At the DFT (r2SCAN) level, Ta5Mo in P2/m shows a plasma frequency ωp of 5.92 eV, an RMS Fermi velocity of 4.84 ×10⁵ m/s, an electrical resistivity times electron MFP of 7.36 ×10⁻¹⁶ Ω m², a lowest plasma frequency ωp of 5.86 eV, an ωp,max of 6.03 eV and a product of bulk resistivity and mean free path (ρ0λ) along the optimal axis of 7.20 ×10⁻¹⁶ Ω m².
At the DFT (r2SCAN) level, Cu4Ag3Au2 in C2/m shows a plasma frequency ωp of 7.78 eV, an RMS Fermi velocity of 11.2 ×10⁵ m/s, an electrical resistivity times electron MFP of 9.40 ×10⁻¹⁶ Ω m², a lowest plasma frequency ωp of 7.34 eV, an ωp,max of 8.20 eV and a product of bulk resistivity and mean free path (ρ0λ) along the optimal axis of 8.69 ×10⁻¹⁶ Ω m².
According to DFT (r2SCAN), Au6Zn2In in C2/m has a plasma frequency ωp of 6.89 eV, an RMS Fermi velocity of 11.1 ×10⁵ m/s, an electrical resistivity times electron MFP of 11.9 ×10⁻¹⁶ Ω m², a lowest plasma frequency ωp of 6.52 eV, an ωp,max of 7.18 eV and a product of bulk resistivity and mean free path (ρ0λ) along the optimal axis of 10.9 ×10⁻¹⁶ Ω m².
According to DFT (r2SCAN), FeCo6 in C2/m has a plasma frequency ωp of 7.46 eV, an RMS Fermi velocity of 5.23 ×10⁵ m/s, an electrical resistivity times electron MFP of 6.28 ×10⁻¹⁶ Ω m², a lowest plasma frequency ωp of 7.39 eV, an ωp,max of 7.56 eV and a product of bulk resistivity and mean free path (ρ0λ) along the optimal axis of 6.03 ×10⁻¹⁶ Ω m².
According to DFT (r2SCAN), Y6Pd5Zn in Cmmm has a plasma frequency ωp of 4.93 eV, an RMS Fermi velocity of 5.67 ×10⁵ m/s, an electrical resistivity times electron MFP of 12.0 ×10⁻¹⁶ Ω m², a lowest plasma frequency ωp of 4.77 eV, an ωp,max of 5.12 eV and a product of bulk resistivity and mean free path (ρ0λ) along the optimal axis of 11.1 ×10⁻¹⁶ Ω m².
At the r²SCAN+rVV10 level, BaBi2Sb in P4/mmm shows a plasma frequency ωp of 6.42 eV, an RMS Fermi velocity of 10.3 ×10⁵ m/s, an electrical resistivity times electron MFP of 13.2 ×10⁻¹⁶ Ω m², a lowest plasma frequency ωp of 6.31 eV, an ωp,max of 6.62 eV and a product of bulk resistivity and mean free path (ρ0λ) along the optimal axis of 12.1 ×10⁻¹⁶ Ω m².
According to DFT (r2SCAN), Y2TiGe2 in P4/mbm has a plasma frequency ωp of 1.40 eV, an RMS Fermi velocity of 2.13 ×10⁵ m/s, an electrical resistivity times electron MFP of 58.1 ×10⁻¹⁶ Ω m², a lowest plasma frequency ωp of 1.26 eV, an ωp,max of 1.47 eV and a product of bulk resistivity and mean free path (ρ0λ) along the optimal axis of 52.9 ×10⁻¹⁶ Ω m².
According to DFT (r2SCAN), CaYPd4 in F-43m has a plasma frequency ωp of 3.84 eV, an RMS Fermi velocity of 4.19 ×10⁵ m/s and an electrical resistivity times electron MFP of 15.5 ×10⁻¹⁶ Ω m².
According to DFT (r2SCAN), Sc3Ru4Sn in R-3m has a plasma frequency ωp of 4.00 eV, an RMS Fermi velocity of 3.94 ×10⁵ m/s, an electrical resistivity times electron MFP of 13.2 ×10⁻¹⁶ Ω m², a lowest plasma frequency ωp of 3.98 eV, an ωp,max of 4.06 eV and a product of bulk resistivity and mean free path (ρ0λ) along the optimal axis of 12.7 ×10⁻¹⁶ Ω m².
According to DFT (r2SCAN), Zr2Ti3Co2 in C2/m has a plasma frequency ωp of 2.98 eV, an RMS Fermi velocity of 2.36 ×10⁵ m/s, an electrical resistivity times electron MFP of 14.0 ×10⁻¹⁶ Ω m², a lowest plasma frequency ωp of 2.51 eV, an ωp,max of 3.26 eV and a product of bulk resistivity and mean free path (ρ0λ) along the optimal axis of 12.1 ×10⁻¹⁶ Ω m².
According to DFT (r2SCAN), BaPd2Al in Pmmn has a plasma frequency ωp of 4.10 eV, an RMS Fermi velocity of 6.74 ×10⁵ m/s, an electrical resistivity times electron MFP of 21.2 ×10⁻¹⁶ Ω m², a lowest plasma frequency ωp of 1.90 eV, an ωp,max of 5.12 eV and a product of bulk resistivity and mean free path (ρ0λ) along the optimal axis of 14.8 ×10⁻¹⁶ Ω m².
At the r²SCAN+rVV10 level, Ca3N in P6_3/mcm shows a plasma frequency ωp of 3.25 eV, an RMS Fermi velocity of 5.09 ×10⁵ m/s, an electrical resistivity times electron MFP of 24.1 ×10⁻¹⁶ Ω m², a lowest plasma frequency ωp of 2.74 eV, an ωp,max of 4.08 eV and a product of bulk resistivity and mean free path (ρ0λ) along the optimal axis of 16.0 ×10⁻¹⁶ Ω m².